With HSE06, we obtain for Ra2BiNbO6 (space group R-3) a theoretical Eg^dir of 3.36 eV, a theoretical Eg (with SOC) of 2.84 eV and a theoretical spin-orbit-corrected direct band-gap energy of 2.84 eV.
Calculations on tungsten diarsenide (space group C2/m) with r2SCAN (remark: metallic, and in good metals electrons carry most of the heat) yield an electronic thermal conductivity from the Wiedemann–Franz law at 300 K of 11 W m-1 K-1, a B/G of 1.67, a longitudinal speed of sound of 5.14 km/s, a transverse wave speed cT of 2.96 km/s, a mean acoustic wave velocity of 3.29 km/s, a Debye temperature θD of 381 K and a κph,min of 0.93 W m-1 K-1.
Calculations on MnCrV4O12 (space group P1) with r²SCAN+U shifted to the HSE06 gap yield a theoretical absorption onset energy minus bandgap of 0.07 eV, an E_onset (direct absorption, α = 10/μm) of 2.55 eV, a direct absorption coefficient at 589 nm of 2.1 per μm and a photovoltaic efficiency limit of a 0.5 μm film from direct optical transitions of 28.7 %.
With r2SCAN, we obtain for Ca3Ag2Ge4 (space group C2/m) an average net Bader charge per Ca atom of 1.42 e, an average net Bader charge per Ag atom of -0.61 e and an average net Bader charge per Ge atom of -0.76 e.